{"compound": "rhombohedral Bi2Sb2STe5", "space_group": "R3m", "system": "+2% [11-20] uniaxial strain, lateral dimensions fixed", "method": "HSE06+D3", "average nearest-neighbour interatomic distance [Å]": 2.979, "distance from bismuth to the closest atom in its first coordination shell [Å]": 2.751, "longest Bi–neighbour distance in the first coordination sphere [Å]": 3.219}
{"compound": "tetragonal FePdNi6", "space_group": "P4/mmm", "method": "PBEsol+SOC", "net magnetization [μB/atom]": 0.8}
{"compound": "hexagonal Ta2SiC", "space_group": "P63/mmc", "method": "rVV10", "remark": "doubtful: it includes the strain energy of another functional's geometry", "formation energy per atom [eV per atom]": -0.4}
{"compound": "trigonal CaPdPO6", "space_group": "P312", "system": "-1.2% biaxial strain parallel to (0001)", "method": "r2SCAN", "volume per atom [Å3/atom]": 11}
{"compound": "tetragonal IrRh6In", "space_group": "P4/mmm", "system": "+3% uniaxial strain parallel to [001]", "method": "r2SCAN+SOC", "D(E) averaged from about 0.2 eV below to about 0.2 eV above EF [states/eV per atom]": 0.883, "strain energy Es [meV per atom]": 9.827, "uniaxial stress (+ tensile, − compressive) [GPa]": 7.163}
{"compound": "triclinic C10H14O4Pt", "space_group": "P-1", "system": "(001) plane strained biaxially by +1%, remaining dimensions unchanged", "method": "rVV10", "computed E_gap [eV]": 2.2}
{"compound": "rhombohedral VS2", "space_group": "R3m", "system": "lattice parameters set to TaS2 values", "method": "vdW-DF-cx", "net magnetization [μB/atom]": 0.3}
{"compound": "cubic Mg2Y6N", "space_group": "Fm-3m", "system": "(001) plane strained biaxially by -2.4%, remaining dimensions unchanged", "method": "PBEsol", "D(E) averaged from about 0.2 eV below to about 0.2 eV above EF [states/eV per atom]": 1.162, "strain energy Es [meV per atom]": 12.38, "half-trace of the in-plane stress tensor (compression negative) [GPa]": -3.303}